When a Ge dangling bond (backed by two O and one Ge) with B in place of the Ge near the interface of GeO2 on Ge(001) (model 2) (1.2 Å into the amorphous GeO2 from interface 1) is calculated with TASK (remark: one site in one model; shallow levels aren't counted), the stable defect charge state q from VBM to CBM of Ge is 0.00 e. We ran r²SCAN on the Ge_2O≡Ge• dangling bond with added SH, near the Al2O3/Ge(001) interface (top interface Al2O3/Ge(001), no. 1, 0.8 Å on the Ge side) (remark: one site in one model; shallow levels aren't counted; a lower structure may be missing) and found that its stable defect charge state q from VBM to CBM of Ge is 0.00 e.